DFT results

Within hybrid DFT (HSE06), a neutral missing Pd atom (next to 3 Al, 1 In and 9 Pd) in Pd8InAl2 (P-1) (33-atom cell, from the pure elements) (remark: doubtful: it includes the strain energy of another functional's geometry) is found to have an E_form of 1.62 eV.
The (001) surface of wolframite-type MgMoO4 (P2/c) (7.3 Å film) was studied in hybrid DFT (HSE06), where its valence band maximum below the vacuum level equals 8.32 eV.